DFT results

crystal & space group & system & theory & remark & result \\
\hline
4H-carborundum & - & Ti(Si)-V(C) associate, on the hexagonal site of C and the quasi-cubic site of Si, net spin 1 μB at charge -1 and 0 μB at charge -2 & r2SCAN & such energies were too low in their lab check & vertical photoluminescence energy for electron capture at charge -1 0.10 eV; vertical optical transition energy for electron ionization at q = -2 0.91 eV; vertical PL energy, valence band hole captured by the defect at q = -2 1.69 eV; Franck-Condon photoionization energy for hole release from charge -1 2.50 eV \\
monoclinic HfO2 & P21/c & C on O's site, on the O site with 3 Hf neighbours at a mean 2.08 Å, net spin 0 μB at charge +4 and 1 μB at charge +3, in a metastable form at charge +4 & DD-r2SCAN & it has rearranged away from the named sites; such values missed their lab check & vertical photoluminescence energy for electron capture at charge +4 2.40 eV; vertical optical transition energy for electron ionization at q = +3 5.25 eV \\
low quartz (silicon dioxide) & - & N(i) center, net spin 1 μB at charge -2 and 0 μB at charge -3, in a metastable form at charge -2 & HISS & one charge is never the lowest (negative U); an unsure charge correction; such values missed their lab check & vertical photoluminescence energy for electron capture at charge -2 0.10 eV; vertical optical transition energy for electron ionization at q = -3 4.72 eV; vertical PL energy, valence band hole captured by the defect at q = -3 4.26 eV; Franck-Condon photoionization energy for hole release from charge -2 8.88 eV \\
diamond cubic elemental silicon & - & C(Si)-Zn(Si) associate, net spin 1 μB at charge -1 and 0 μB at charge -2 & r2SCAN & such energies were too low in their lab check & vertical photoluminescence energy for electron capture at charge -1 0.19 eV; vertical optical transition energy for electron ionization at q = -2 0.36 eV; vertical PL energy, valence band hole captured by the defect at q = -2 0.42 eV; Franck-Condon photoionization energy for hole release from charge -1 0.58 eV \\
beta-trisilicon tetranitride & - & Pt(Si) center, net spin 1 μB at charge -3 and 0 μB at charge -4 & DD-r2SCAN & an unsure charge correction; such values missed their lab check & vertical photoluminescence energy for electron capture at charge -3 0.83 eV; vertical optical transition energy for electron ionization at q = -4 3.24 eV; vertical PL energy, valence band hole captured by the defect at q = -4 3.72 eV; Franck-Condon photoionization energy for hole release from charge -3 6.12 eV \\
InGaZnO4 & P2/m & Zn on In's site, with its cations ordered, on the In site with 6 O neighbours at a mean 2.19 Å, net spin 2 μB at charge +1 and 1 μB at charge 0 & HISS & such values missed their lab check & vertical photoluminescence energy for electron capture at charge +1 1.70 eV; Franck-Condon photoionization energy for hole release from charge +1 2.34 eV \\
alpha-gallium(III) nitride & - & V(Ga) center, net spin 0 μB at charge +1 and 1 μB at charge 0, in a metastable form at charge 0 & HSE06 & the spin is unsure; may be a broken-symmetry spin state; such energies were too low in their lab check & vertical photoluminescence energy for electron capture at charge +1 1.95 eV; vertical optical transition energy for electron ionization at q = 0 3.04 eV; vertical PL energy, valence band hole captured by the defect at q = 0 0.17 eV; Franck-Condon photoionization energy for hole release from charge +1 1.26 eV \\
beta-gallia & C2/m & Ga(i) center, net spin 1 μB at charge +2 and 0 μB at charge +1 & DD-r2SCAN & one charge is never the lowest (negative U); the host also self-traps holes; such values missed their lab check & vertical PL energy, valence band hole captured by the defect at q = +1 2.93 eV; Franck-Condon photoionization energy for hole release from charge +2 5.43 eV \\